- CuLa<sub>4</sub>Rh<sub>3</sub> in Pmm2, No. 25: r2SCAN real part of the dielectric function at 633 nm 0.76, optical dielectric constant (imaginary part, 633 nm) 24
- TlNiIO6 in P312: r2SCAN ρλ along the worst axis 321 ×10⁻¹⁶ Ω m²
- Ca3GaN3 in P63/m: GW (G₀W₀@r2SCAN) calculated bandgap energy 1.91 eV
- C8H8Br2N4O2Re in C2/c: r2SCAN+rVV10 m*<sub>DOS</sub> (electrons) 6.3 m₀, effective density of states in the conduction band at 300 K 4e+20 per cm³, energy separation to the next conduction band of the same spin 0.00 eV, separation between E<sub>c</sub>↑ and E<sub>c</sub>↓ 2.86 eV, hole effective mass m<sub>h</sub>* 3.2 m₀, hole DOS mass m<sub>dh</sub> 3.2 m₀
- Po<sub>4</sub>Sc<sub>2</sub>Sn in C2/m, No. 12: r2SCAN+rVV10 mean net atomic charge of Sc from Bader analysis 1.61 e, mean net atomic charge of Sn from Bader analysis 0.61 e, mean net atomic charge of Po from Bader analysis -0.96 e
- Ca2Sc2Bi2As in I4/mmm: r2SCAN+rVV10 number of 4s electrons per arsenic atom in filled states 1.6, occupied As 4s band centre relative to E<sub>F</sub> -12.03 eV, number of 4p electrons per arsenic atom in filled states 4.3, occupied As 4p band centre relative to E<sub>F</sub> -4.00 eV
- BaO<sub>3</sub>Sb in C2/m, No. 12: r2SCAN energy above the convex hull 69 meV atom⁻¹, cohesive energy E<sub>c</sub> 4.82 eV per atom, density ρ 6.68 g/cm³, formation energy with SOC -2.190 eV per atom
- Bi<sub>2</sub>O<sub>6</sub>W in Cmc2<sub>1</sub>, No. 36: r2SCAN m*<sub>DOS</sub> (electrons) 4.1 m₀, effective density of states in the conduction band at 300 K 2.1e+20 per cm³, gap to the next-higher conduction band 0.81 eV, hole effective mass m<sub>h</sub>* 2.9 m₀, hole DOS mass m<sub>dh</sub> 6.7 m₀, N<sub>V</sub> (300 K) 4.4e+20 per cm³